DFT-PBE predicts that rhombohedral Ga2Al2SbAs3 [R3m] (remark: doubtful: the cell is unstable against strain in DFT) has an elastic constant C11 of 79.11 GPa, an elastic constant C12 of 67.94 GPa, an elastic constant C13 of 27.11 GPa, an elastic constant C33 of 115.8 GPa, an elastic constant C44 of 30.69 GPa and a shear modulus (Hill average) of 21.70 GPa.

PET-OMat-S (machine-learned potential) predicts that BiAsFeAlO6 [R3] has an elastic constant C11 of 186.8 GPa, an elastic constant C12 of 95.59 GPa, an elastic constant C13 of 12.20 GPa, an elastic constant C33 of 116.0 GPa, an elastic constant C44 of 8.83 GPa and a highest zone-centre vibration of the computed cell of 745.7 cm⁻¹.

MACE-MPA-0 (machine-learned potential) gives tetragonal calcium indium silicide (CaIn2Si2) [P4mm] an elastic constant C11 of 43.42 GPa, an elastic constant C12 of 19.22 GPa, an elastic constant C13 of 22.10 GPa, an elastic constant C33 of 36.71 GPa and an elastic constant C44 of -4.55 GPa.

WC gives cubic silver iodide (AgI) [F-43m] an elastic constant C11 of 40.08 GPa, an elastic constant C12 of 35.85 GPa and a highest zone-centre vibration of the computed cell of 134.6 cm⁻¹.

EAM (force field) predicts that tetragonal PtCuAl4 intermetallic [P4/mmm] has an elastic constant C11 of 71.22 GPa, an elastic constant C12 of 99.54 GPa, an elastic constant C13 of 69.74 GPa, an elastic constant C33 of 95.96 GPa and an elastic constant C44 of -12.53 GPa.

EAM (force field) gives CoAuAl3 [P3m1] an elastic constant C11 of 63.15 GPa, an elastic constant C12 of 89.72 GPa, an elastic constant C13 of 64.26 GPa, an elastic constant C33 of 137.6 GPa and an elastic constant C44 of 10.39 GPa.

MACE-MPA-0 (machine-learned potential) gives HfZr2TaO8 [I-42m] an elastic constant C11 of 374.9 GPa, an elastic constant C12 of 126.1 GPa, an elastic constant C13 of 92.99 GPa, an elastic constant C33 of 346.6 GPa, an elastic constant C44 of -42.54 GPa and a highest zone-centre vibration of the computed cell of 707.4 cm⁻¹.

SevenNet-0+D3(BJ) (machine-learned potential) gives PbSiAs2 [R3m] an elastic constant C11 of 35.48 GPa, an elastic constant C12 of 19.30 GPa, an elastic constant C13 of 26.74 GPa, an elastic constant C33 of 64.90 GPa and an elastic constant C44 of -7.71 GPa.

DFT-PBE gives rhombohedral lanthanum iron aluminum oxide (La2FeAlO6) [R-3] (remark: not the ground state) an elastic constant C11 of 253.2 GPa, an elastic constant C12 of 163.8 GPa, an elastic constant C13 of 94.83 GPa, an elastic constant C33 of 298.4 GPa, an elastic constant C44 of 31.33 GPa and a largest spin moment on one atom of 3.785 μB.

MEAM (force field) predicts that tetragonal Mn2CoNi intermetallic [P4/mmm] (remark: doubtful: it relaxed to a cell whose proportions differ from the given one's by over 8%) has an elastic constant C11 of 110.0 GPa, an elastic constant C12 of 225.7 GPa, an elastic constant C13 of 156.0 GPa, an elastic constant C33 of 216.2 GPa and an elastic constant C44 of 88.76 GPa.

DFT-r2SCAN gives cubic Ag2O an elastic constant C11 of 83.69 GPa, an elastic constant C12 of 82.34 GPa and an elastic constant C44 of -0.89 GPa.

DFT-PBEsol predicts that tetragonal silver aluminum fluoride (Ag2AlF5) [P4/mmm] (remark: doubtful: the cell is unstable against strain in DFT) has an elastic constant C11 of 77.47 GPa, an elastic constant C12 of 8.44 GPa, an elastic constant C13 of 33.03 GPa, an elastic constant C33 of 159.0 GPa and an elastic constant C44 of -10.40 GPa.

DFT-PBEsol predicts that KGa3 [Fm-3m] has an elastic constant C11 of 50.33 GPa, an elastic constant C12 of 25.97 GPa, an elastic constant C44 of -3.07 GPa and a highest zone-centre vibration of the computed cell of 198.2 cm⁻¹.

MACE-MPA-0 (machine-learned potential) gives MgFeO2 [R-3m] an elastic constant C11 of 241.1 GPa, an elastic constant C12 of 122.2 GPa, an elastic constant C13 of 80.63 GPa, an elastic constant C33 of 279.6 GPa and an elastic constant C44 of -21.01 GPa.

PBE+D3(BJ) predicts that tetragonal lithium aluminum iodide (LiAlI4) [P-4m2] has an elastic constant C11 of 23.11 GPa, an elastic constant C12 of 31.18 GPa, an elastic constant C13 of 23.51 GPa, an elastic constant C33 of 21.44 GPa and an elastic constant C44 of 7.14 GPa.

SevenNet-0 (machine-learned potential) gives tetragonal ZrTiSnSiO8 [I-4m2] an elastic constant C11 of 260.5 GPa, an elastic constant C12 of 84.77 GPa, an elastic constant C13 of 123.5 GPa, an elastic constant C33 of 431.7 GPa, an elastic constant C44 of -234.5 GPa and a highest zone-centre vibration of the computed cell of 887.9 cm⁻¹.

PET-OMat-S (machine-learned potential) gives tetragonal Cd2Al5 intermetallic [I4/mmm] an elastic constant C11 of 89.54 GPa, an elastic constant C12 of 58.03 GPa, an elastic constant C13 of 42.73 GPa, an elastic constant C33 of 92.51 GPa and an elastic constant C44 of -6.49 GPa.

MACE-MPA-0+D3(BJ) (machine-learned potential) gives KLiTaNbO6 [R3] an elastic constant C11 of 155.8 GPa, an elastic constant C12 of 28.39 GPa, an elastic constant C13 of 43.65 GPa, an elastic constant C33 of 206.1 GPa, an elastic constant C44 of -17.94 GPa and a highest zone-centre vibration of the computed cell of 900.6 cm⁻¹.

PBE+D3(BJ) gives Zn2PCl [P3m1] (remark: doubtful) an elastic constant C11 of 67.32 GPa, an elastic constant C12 of 80.58 GPa, an elastic constant C13 of 12.17 GPa, an elastic constant C33 of 44.19 GPa and an elastic constant C44 of 7.48 GPa.

SevenNet-l3i5 (machine-learned potential) gives hexagonal TaNbCP [P-6m2] an elastic constant C11 of 249.1 GPa, an elastic constant C12 of 316.2 GPa, an elastic constant C13 of 103.9 GPa, an elastic constant C33 of 582.4 GPa and an elastic constant C44 of 43.08 GPa.

GFN1-xTB (tight binding) predicts that Bi4TeSe [P-3m1] (remark: doubtful: it relaxed to a cell whose proportions differ from the given one's by over 8%) has an elastic constant C11 of 94.44 GPa, an elastic constant C12 of 74.76 GPa, an elastic constant C13 of 79.57 GPa, an elastic constant C33 of 106.4 GPa and an elastic constant C44 of -48.68 GPa.

EAM (force field) predicts that tetragonal AuCuAl4 intermetallic [I422] has an elastic constant C11 of 78.61 GPa, an elastic constant C12 of 89.15 GPa, an elastic constant C13 of 65.80 GPa, an elastic constant C33 of 98.30 GPa and an elastic constant C44 of -18.06 GPa.

DFT-PBE predicts that tetragonal hafnium zirconium tin oxide (Hf2ZrSnO8) [I-42m] (remark: doubtful: the cell is unstable against strain in DFT) has an elastic constant C11 of 407.9 GPa, an elastic constant C12 of 138.7 GPa, an elastic constant C13 of 75.81 GPa, an elastic constant C33 of 262.6 GPa and an elastic constant C44 of 14.75 GPa.

DFT-r2SCAN predicts that cubic WAu7 intermetallic [Im-3m] has an elastic constant C11 of 168.6 GPa, an elastic constant C12 of 172.8 GPa and an elastic constant C44 of 38.91 GPa.